DFT results

B1 MgS, native Mg interstitial, in the growth that favours it most
functional: r2SCAN with HSE06 band edges
remark: further charges may be stable
formation energy with Fermi level at valence band top (charge +2): -1.75 eV

MgGa₄O₇ (C2/c)
functional: r2SCAN with HSE06 band edges
p type limit above valence band: 2.31 eV
n type limit below conduction band: -0.20 eV

UAsP(001) slab (P4/nmm), a half layer of As termination above U
functional: r2SCAN
surface energy: 0.7 J/m2

Fe5B2P (I4/mcm), (001) surface, ending in half a plane of P over 2 Fe
functional: r2SCAN
outer atoms move out from slab middle (P): -0.07 Å